With r²SCAN, we obtain for Cr2TiAsO8 in Imm2 a formation energy of -2.27 eV atom⁻¹. With r2SCAN+rVV10, we obtain for BeAg₂I₄ in I4̄2m, no. 121 a formation energy of -0.42 eV atom⁻¹. Calculations on PdK₂ICl₄ in P2₁/c, no. 14 with r²SCAN yield a formation energy of -1.38 eV atom⁻¹. Calculations on MnCrO3 in P-1 with r²SCAN yield a formation energy of -2.23 eV atom⁻¹.